{"compound": "La2Rh3ZnP4", "space_group": "P-4m2", "system": "neutral P vacancy (site 2 of 3), 30-atom cell", "method": "MS-B86bl", "density of states within about 0.4 eV of the Fermi level [states/eV per atom]": 0.395}
{"compound": "PdCd₃", "space_group": "P6₃/mmc", "method": "DFT-r2SCAN", "formation energy [eV per atom]": -0.25}
{"compound": "Ag5Sn", "space_group": "R32", "method": "PET-MAD-S 1.6 (machine-learned potential)", "elastic constant C44 [GPa]": 25.02, "highest zone-centre vibration of the computed cell [cm⁻¹]": 156.2, "Poisson's ratio (Hill average)": 0.366, "longitudinal speed of sound in a polycrystal [km/s]": 3.439, "transverse speed of sound in a polycrystal [km/s]": 1.579, "elastic Debye temperature [K]": 201.0}
{"compound": "Hf2ZrTiTe8", "space_group": "C2/m", "method": "HSE06+D3(BJ)", "density of states within about 0.4 eV of the Fermi level [states/eV per atom]": 0.210}
{"compound": "ordered W₀.₅Mo₀.₅(010) slab", "space_group": "Amm2", "system": "8.9 Å thin film", "method": "PET-OMat-S (machine-learned potential)", "surface energy [J/m²]": 3.00}
{"compound": "NbWS3Se", "space_group": "Pm", "method": "r2SCAN+D3(BJ)", "formation energy [eV per atom]": -1.05}
{"compound": "PbSnSSe", "space_group": "Pm", "system": "neutral Pb-on-Sn antisite (next to 3 Se), 32-atom cell, from the pure elements", "method": "DFT-HSE06", "remark": "doubtful: it includes the strain energy of another functional's geometry", "formation energy [eV]": -0.16}
{"compound": "SrLaAgSTe₂(010) slab", "space_group": "Cmcm", "system": "21.6 Å thin film", "method": "HISS", "ionization potential [eV]": 4.43}
{"compound": "NiPtO₃(112̄0) slab", "space_group": "R3̄", "system": "5.1 Å thin film", "method": "HISS", "remark": "not the ground state", "net magnetic moment [μB per atom]": 0.40}
{"compound": "TiMo2CrN4", "space_group": "Cm", "system": "C substituting for N (next to 3 Cr and 3 Ti), 1 in 16", "method": "DFT-HSE06", "remark": "doubtful: the cells may differ in a second way, such as a distortion that only some of them made, so their differences needn't come from the stated change", "net spin moment of the cell [μB]": 2.266, "largest spin moment on one atom [μB]": 2.421}
{"compound": "AgAl", "space_group": "P2₁/m", "system": "neutral Oᵢ, supercell size: 32 atoms, chemical potential limit: Ag-rich", "method": "MACE-MPA-0 (machine-learned potential)", "formation energy [eV]": -3.40}
{"compound": "CaIrGaAl(112̄0) slab", "space_group": "R3m", "system": "8.5 Å thin film", "method": "DFT-r2SCAN", "mean distance to the nearest neighbour [Å]": 2.575, "distance between the film's outermost nuclei [Å]": 6.534, "shortest distance between two atoms [Å]": 2.413}